Crystal; Symmetry; Theory; Net magnetic moment [μB/atom]
Zn3CdSe4; P-43m, No. 215; r²SCAN; 0.00
PbCu26; Fm-3m, No. 225; r²SCAN; 0.00
Sn2Mg2Th; P4/mmm, No. 123; r²SCAN; 0.00
Ba2CuO2Cl; R-3m; r2SCAN+rVV10; 0.00
Sn2RhCa; Cmcm, No. 63; r2SCAN+rVV10; 0.00
Ba2AgO2Cl; R-3m; r²SCAN; 0.00
zircon-type TaBO4; -; r²SCAN; 0.00
ZnIr2Zr2; Immm, No. 71; r²SCAN; 0.00